{"formula": "tantalum (110) surface, bare before adsorption, with 3.3 × 10¹⁴ O atoms/cm² adsorbed", "case": "lateral cell area of 0.92 nm²", "xc": "RPBE//r²SCAN+rVV10", "remark": "r2SCAN+rVV10 missed its lab check on level shifts", "electron work function [eV]": 4.22, "ΔΦ relative to the unmodified surface [eV]": -0.41}
{"formula": "rutile TiO2 with 4 Ti replaced by P, plus 1 Ti vacancy, per 12 formula units", "case": "lowest-energy configuration found, relaxed to zero stress, space group C2, parent rutile axes with a ≤ b", "xc": "DFT-LDA", "remark": "not checked against measurements; the rutile cell is partly reconstructed; undoped rutile TiO2 comes out much too soft; includes local shifts around the defects", "site-averaged Ti polar displacement δ_a [Å]": 0.287, "polar displacement parallel to b averaged over titanium sites [Å]": 0.029, "average polar displacement of Ti along c [Å]": 0.237, "ionic polarization calculated from formal charges [μC/cm²]": 40.2}